Simulation summary

[r²SCAN] Y3Zr7Ir4 (C2/m): mean Bader atomic volume of yttrium = 17.0 Å³, mean Bader atomic volume of zirconium = 18.2 Å³, mean Bader atomic volume of iridium = 34.0 Å³
[r²SCAN] Rh6Ca3Ge5 (Pmmn): mean Bader atomic volume of calcium = 13.1 Å³, mean Bader atomic volume of rhodium = 20.2 Å³, mean Bader atomic volume of germanium = 18.1 Å³
[r²SCAN] CeMgS3 (P21/m): mean Bader atomic volume of cerium = 18.1 Å³, mean Bader atomic volume of magnesium = 5.7 Å³, mean Bader atomic volume of sulfur = 27.6 Å³
[r2SCAN+U] BaMo2P3O12 (R-3c): mean Bader atomic volume of barium = 26.7 Å³, mean Bader atomic volume of molybdenum = 11.6 Å³, mean Bader atomic volume of phosphorus = 2.8 Å³, mean Bader atomic volume of oxygen = 16.2 Å³
[r²SCAN] Pd6FeMn (P4/mmm): mean Bader atomic volume of manganese = 10.9 Å³, mean Bader atomic volume of iron = 10.7 Å³, mean Bader atomic volume of palladium = 15.9 Å³
[r2SCAN+rVV10] HgAg2GeTe2Se2 (Fmm2): mean Bader atomic volume of silver = 24.1 Å³, mean Bader atomic volume of mercury = 28.9 Å³, mean Bader atomic volume of germanium = 18.6 Å³, mean Bader atomic volume of tellurium = 37.0 Å³, mean Bader atomic volume of selenium = 30.6 Å³
[r2SCAN+rVV10] PaIn2TlBr8 (P2/m): mean Bader atomic volume of thallium = 33.1 Å³, mean Bader atomic volume of indium = 32.9 Å³, mean Bader atomic volume of protactinium = 19.1 Å³, mean Bader atomic volume of bromine = 41.2 Å³
[r2SCAN+rVV10] InSr3O (C2/m): mean Bader atomic volume of strontium = 27.7 Å³, mean Bader atomic volume of indium = 64.4 Å³, mean Bader atomic volume of oxygen = 22.3 Å³
[r²SCAN] ZrLa2SrO6 (R3): mean Bader atomic volume of strontium = 16.6 Å³, mean Bader atomic volume of lanthanum = 19.7 Å³, mean Bader atomic volume of zirconium = 10.5 Å³, mean Bader atomic volume of oxygen = 15.6 Å³
[r²SCAN] U2SeS (R-3m): mean Bader atomic volume of uranium = 22.2 Å³, mean Bader atomic volume of selenium = 27.2 Å³, mean Bader atomic volume of sulfur = 23.1 Å³
[r²SCAN] InRh5Y6 (Immm): mean Bader atomic volume of yttrium = 15.1 Å³, mean Bader atomic volume of rhodium = 26.9 Å³, mean Bader atomic volume of indium = 27.0 Å³
[r²SCAN] Pa2S3 (Pnma): mean Bader atomic volume of protactinium = 20.4 Å³, mean Bader atomic volume of sulfur = 22.3 Å³
[r2SCAN+rVV10] Na4GeSe4·14H2O (C2): mean Bader atomic volume of sodium = 8.3 Å³, mean Bader atomic volume of germanium = 15.3 Å³, mean Bader atomic volume of oxygen = 19.1 Å³, mean Bader atomic volume of hydrogen = 2.4 Å³, mean Bader atomic volume of selenium = 36.8 Å³
[r2SCAN+U] Cu2BaGe2O7 (Pnma): mean Bader atomic volume of barium = 25.3 Å³, mean Bader atomic volume of copper = 12.1 Å³, mean Bader atomic volume of germanium = 7.6 Å³, mean Bader atomic volume of oxygen = 14.6 Å³
[r2SCAN+rVV10] InRb2CsAs2 (Ibam): mean Bader atomic volume of cesium = 39.5 Å³, mean Bader atomic volume of rubidium = 33.3 Å³, mean Bader atomic volume of indium = 22.7 Å³, mean Bader atomic volume of arsenic = 46.9 Å³
[r²SCAN] Zr9C4O2 (P-3c1): mean Bader atomic volume of zirconium = 16.0 Å³, mean Bader atomic volume of carbon = 14.9 Å³, mean Bader atomic volume of oxygen = 11.1 Å³